Calculated properties

* (110)-oriented Rh2NiAl3 surface (P4/mmm, tetragonal), 8.4-Å-thick slab: SevenNet-l3i5 (machine-learned potential) surface energy per unit area 1.60 J/m²
* (110)-oriented CaPtH4 surface (Immm, orthorhombic), 12.0-Å-thick slab: HISS calculated direct gap Eg,dir 3.555 eV
* (100)-oriented KTlS surface (P2_1/m, monoclinic), 16.7-Å-thick slab: DFT-PBEsol surface energy per unit area 0.19 J/m²
* MgLaRh4 (F-43m, cubic): DFT-PBEsol density of states within about 0.4 eV of the Fermi energy 0.980 states/eV per atom
* Zn8S3Se3Te2 (P3m1, trigonal), Te-site As (site 1 of 2), 1 in every 6 substituted: DFT-r2SCAN calculated largest Eg near the Fermi energy 0.613 eV, calculated energy gap between occupied and unoccupied states 0.000 eV
* Mn3PtN (P-4m2, tetragonal): N12 density of states within about 0.4 eV of the Fermi energy 0.904 states/eV per atom, max. atomic spin moment ms 3.081 Bohr magnetons
* Hf2Ta2Te3SSe4 (Cm): r²SCAN+D3(BJ) density of states within about 0.4 eV of the Fermi energy 0.393 states/eV per atom, enthalpy of mixing ΔH_mix from the P2/m end members HfTaS2Se2 and HfTaTe2Se2 4.300 meV/atom
* (001)-oriented Cu6Zn5Ge surface (P2/m, monoclinic), 6.4-Å-thick slab: vdW-DF3-opt1 work function φ 4.94 eV
* LaNiRuGe2 (I-4m2, tetragonal), neutral Ge-on-Ru antisite defect, 25-atom cell, chemical potentials of the pure elements: DFT-PBEsol formation energy E_f 0.70 eV
* NaAlSi (P4/nmm), neutral Si-on-Al antisite, 24-atom cell: MS2 density of states within about 0.4 eV of the Fermi energy 0.113 states/eV per atom
* Zr4AgZn (P4/mmm, tetragonal), neutral Zn-on-Ag antisite defect, 24-atom host supercell: DFT-r2SCAN average displacement of first-nearest-neighbor atoms away from the defect site -0.020 Å, maximum atomic displacement in the host lattice 0.032 Å
* gray As (R-3m, rhombohedral), 2D sheet, 2L: GW (G0W0 from HSE06) calculated Eg 2.11 eV [observed: bulk As (grey amorphous): band gap 1.2 eV (300 K)]
* Hf5Zn (Cmmm, orthorhombic): DFT-r2SCAN V/N 20.7 Å³/atom
* HfSnPtSe6 (R3), sheet, 3 layers: SOGGA calculated Eg 0.80 eV
* Pt4AuCu (P4/mmm): DFT-HSE06 calculated Eg 0.00 eV
* HfW2TiSi4 (Pm, monoclinic): DFT-r2SCAN a 4.878 Å, lattice parameter b 4.018 Å, c lattice constant 6.129 Å
* (001)-oriented β-OsP4 surface, 18.7-Å-thick slab: HISS calculated direct gap Eg,dir 1.575 eV [observed: bulk OsP4 (h, triclinic, P-1): band gap 0.6 eV (powder, 450 to 500 K, thermal gap, twice the resistivity activation energy, resistivity vs temperature)]
* (110)-oriented CaRu2Ga3 surface (Cmcm, orthorhombic), 12.1-Å-thick slab: DFT-PBEsol work function φ 3.82 eV
* (110)-oriented Nb3SiN surface (Cmcm, orthorhombic), 6.3-Å-thick slab: DFT-r2SCAN density of states within about 0.2 eV of the Fermi energy 0.588 states/eV per atom
* (100)-oriented ScCuOS surface (P4/nmm, tetragonal), 3.6-Å-thick slab: HISS electron affinity (EA) 2.72 eV
* Fe7Pt6 (R-3m), (10-11) surface, 12.2 Å film: DFT-PBEsol total magnetic moment per atom 1.65 Bohr magnetons per atom
* Hf3ZrO8 (Pmm2, orthorhombic), neutral interstitial Zr, 24-atom cell, chemical potentials of the pure elements: DFT-r2SCAN formation energy E_f 4.07 eV
* Pb3SnS3Se (R3m), (11-20) surface, 10.4 Å film: DFT-HSE06 (remark: doubtful: the cell's symmetry or starting geometry may have kept it from a lower structure) electron affinity (EA) 3.57 eV
* (10-10)-oriented LiInSe2 surface (R-3m, rhombohedral), 11.2-Å-thick slab: PET-OMAD-S (machine-learned potential) surface energy per unit area 0.82 J/m²